Simulation summary

When In at the Zr position in monoclinic zirconium(IV) oxide (charge +1, spin 1, about C1 symmetry, nucleus: O with 2 Zr at 2.08 to 2.13 Å and 1 O at 2.32 Å, 2.98 Å from the atom with the most spin) is calculated with r²SCAN on HSE06 geometries (remark: a lower, rearranged state exists; in a test radical the isotropic part was over 25% off the all-electron value), the isotropic ¹⁷O hyperfine coupling a is -39.7 MHz and the axial ¹⁷O hyperfine coupling b (A∥ = a + 2b) is -45.7 MHz.